Computed values

DFT (LDA) predicts that Cd4MgZn3S2Te6 (space group Cm) (remark: doubtful: it includes the strain energy of another functional's geometry) has an energy of mixing from Cd2Zn2STe3 and Cd2Mg2STe3 in the P3m1 structure of -21.87 meV/atom.